Simulation summary

With r2SCAN, we obtain for B4 Mg3 (space group P6₃/mmc) a shear modulus of 74 GPa and a Young's modulus of 182 GPa. With r2SCAN, we obtain for B1 Hf3 N1 (101) (space group Pnma) a work function of 3.66 eV. With r2SCAN, we obtain for Al1 Cu1 F6 (011̄2) (space group R3̄) (atoms: as cut) a semilocal ionisation energy of 11.02 eV and a semilocal electron affinity of 9.03 eV. With r2SCAN, we obtain for Nb (columbium) (space group Pnma) a formation energy of 0.03 eV/atom. With r2SCAN+rVV10, we obtain for As3 Ba5 (0001) (space group P6₃/mcm) (remark: may be polar) a surface energy of 0.57 J/m2. With r2SCAN+rVV10, we obtain for Cd1 F6 Hg1 K2 (100) (space group P2₁/c) a surface energy of 0.52 J/m2. With HSE06, we obtain for O6 Rb1 Ta1 Te1 (space group P3̄1c) a computed least direct gap of 4.08 eV. Calculations on As2 Cs6 Se1 Zn1 (space group R3̄m) with G0W0@r2SCAN yield a computed band gap by G0W0 of 2.00 eV. Calculations on Ga2 Se4 Ti1 (112̄0) (space group P3m1) with r2SCAN yield a surface energy of 0.62 J/m2. With r2SCAN, we obtain for F1 Mo3 O35 Sc17 Tc1 (space group P1) (remark: the magnetic order is undecided) a net magnetic moment of 0.05 μB/atom. Calculations on Mo6 Na1 Sb2 (space group I4/mmm) with r2SCAN yield a density of 8.46 g/cm³, an energy above competing phases of 58 meV/atom, a cohesive energy of 4.48 eV/atom and a states at Fermi level of 0.49 per eV per atom. With r2SCAN+rVV10, against HSE06's band edges, we obtain for the H interstitial (Hᵢ) in Sb2 Te3 Zn4 (space group P222₁) a defect's donor level, below the conduction-band bottom of 1.19 eV, a defect's acceptor level, above the valence-band top of 0.51 eV, a defect's deepest level, from the nearer band edge of 0.51 eV and a formation energy of interstitial H⁺ at the valence-band top of 1.12 eV. Calculations on Ru3 Ta2 (space group I4/mmm) with r2SCAN yield a shear modulus of 91 GPa and a Young's modulus of 243 GPa. Calculations on Au4 Cu2 Pd3 Sn1 (0001) (space group R3̄m) with r2SCAN+rVV10 yield a surface energy of 1.46 J/m2. Calculations on HAsO3 (space group C2/c) with rev-vdW-DF2 yield an exfoliation energy of 47.4 meV/Å². With r2SCAN, we obtain for NiPdSi (space group P4/nmm) a shear modulus of 76 GPa and a Young's modulus of 203 GPa. With r2SCAN+rVV10, we obtain for Cu1 Ir1 Sn2 (space group P3̄m1) a formation energy of -0.16 eV/atom. Calculations on Ta8Ir8Cu3Ga3Sn5 (space group R3m) with r2SCAN yield a formation energy of -0.48 eV/atom. With r2SCAN, we obtain for the (010) surface of Li2ZnSiS4 (space group Pc) a surface energy of 0.37 J/m2. With r2SCAN, we obtain for As1 Fe1 Hf1 (210) (space group Pnma) a surface energy of 1.29 J/m2. With r2SCAN+rVV10, we obtain for Cu1 Ge2 N3 (space group Cmc2₁) a net magnetic moment of 0.00 μB/atom. With PBEsol, we obtain for Ir1 Ti1 (space group P4/mmm) a net magnetic moment of 0.00 μB/atom. With r2SCAN, we obtain for O1 Sn3 Zr5 (space group P6₃/mcm) a net magnetic moment of 0.00 μB/atom. Calculations on In1 N3 Zr2 (space group P2₁/m) with r2SCAN yield a net magnetic moment of 0.00 μB/atom. With r2SCAN+rVV10, we obtain for Cu2SnTe3 (space group Imm2) a volume of 28.2 Å³/atom. With r2SCAN+rVV10, we obtain for Au1 Cs2 Ga1 In3 Tl2 (space group Imm2) a density of 7.46 g/cm³, a cohesive energy of 2.53 eV/atom and a states at Fermi level of 0.422 per eV per atom. With r2SCAN, we obtain for Al1 As4 Cs1 Si2 (space group P2) a volume of 30.8 Å³/atom. Calculations on O9 Ti3 W1 (100) (space group C2) (on: anion) with r2SCAN+U yield an adsorption energy of H on an anion of -0.90 eV. Calculations on BiSc5Te4 (space group Immm) with r2SCAN+rVV10 yield a net magnetic moment of 0.00 μB/atom. With HSE06, we obtain for Zn₃(BO₃)₂ (trizinc diborate) (space group Pnnm) a computed band gap of 4.76 eV. With r2SCAN, we obtain for the (100) face of PdSe (palladium monoselenide) (space group P4₂/m) a surface energy of 0.80 J/m2. Calculations on Hf1 In10 Nb3 (space group Amm2) (slab: large) with r2SCAN (remark: −1.11 eV on another face) yield an adsorption energy of H by r2SCAN of -0.46 eV.